Simulation summary

formula; symmetry; system; theory; remark; result
Ga6Cu2YLa; #38; -; r2SCAN; -; mean density of states in a window of roughly ±0.2 eV centred on EF 0.271 states/eV per atom
ordered Sr0.5Ca0.5AuAl; #164; in the SrCaAu2Ga2 lattice; PBEsol; -; "mean density of states in a window of roughly ±0.2 eV centred on EF 0.636 states/eV per atom; Drude ħω_p (rms average over x, y and z) 4.754 eV; in-plane Drude plasma frequency 5.242 eV; c-axis unscreened plasma energy 3.583 eV; mean ρ0 × λ over crystal directions 13.14 10⁻¹⁶ Ω m²; product of resistivity and electron mean free path in the ab plane 11.14 10⁻¹⁶ Ω m²"
AgMgSr4; #123; in the Ca4MgAg lattice; PBEsol; -; "mean density of states in a window of roughly ±0.2 eV centred on EF 0.895 states/eV per atom; Drude ħω_p (rms average over x, y and z) 3.569 eV; in-plane Drude plasma frequency 3.670 eV; c-axis unscreened plasma energy 3.358 eV; mean ρ0 × λ over crystal directions 16.47 10⁻¹⁶ Ω m²; product of resistivity and electron mean free path in the ab plane 15.21 10⁻¹⁶ Ω m²"
MoAu; Pmmn; -; PBEsol; -; "mean density of states in a window of roughly ±0.2 eV centred on EF 0.649 states/eV per atom; mean Fermi speed 4.280 10⁵ m/s; Drude ħω_p (rms average over x, y and z) 5.136 eV; in-plane Drude plasma frequency 5.486 eV; c-axis unscreened plasma energy 4.353 eV; mean ρ0 × λ over crystal directions 10.02 10⁻¹⁶ Ω m²"
CoNi3Nb2; #166; external pressure of 2.5 GPa; HSE06; -; mean density of states in a window of roughly ±0.2 eV centred on EF 1.021 states/eV per atom
Y2AlSi3; Imm2; -; MS2; -; mean density of states in a window of roughly ±0.2 eV centred on EF 0.371 states/eV per atom
AgSr2Si; #38; -; r2SCAN; -; "mean density of states in a window of roughly ±0.2 eV centred on EF 0.578 states/eV per atom; mean Fermi speed 3.402 10⁵ m/s; Drude ħω_p (rms average over x, y and z) 2.724 eV; mean ρ0 × λ over crystal directions 27.42 10⁻¹⁶ Ω m²"
ordered Mg0.875Zn0.125; #225; -; SOGGA; doubtful: the k-mesh, or the interpolation on it, may be too coarse; mean density of states in a window of roughly ±0.2 eV centred on EF 0.459 states/eV per atom
WNbTa4; #12; (010) plane strained biaxially by -0.8%; optB86b-vdW; -; mean density of states in a window of roughly ±0.2 eV centred on EF 1.145 states/eV per atom
ZnCu2Ti3; #123; -; HSE06; -; "mean density of states in a window of roughly ±0.2 eV centred on EF 0.471 states/eV per atom; electron spin polarization in an energy window around EF 9.16 %; max. atomic spin moment ms 0.898 Bohr magnetons"
GaZnIr2; #123; -; PBEsol; -; "mean density of states in a window of roughly ±0.2 eV centred on EF 0.214 states/eV per atom; mean Fermi speed 10.04 10⁵ m/s; VRH shear modulus G 107.0 GPa; E_Hill 280.0 GPa; second-order elastic constant C11 367.9 GPa; second-order elastic constant C12 185.2 GPa"
InAlPSb; R3m; -; SCAN; -; mean density of states in a window of roughly ±0.2 eV centred on EF 0.037 states/eV per atom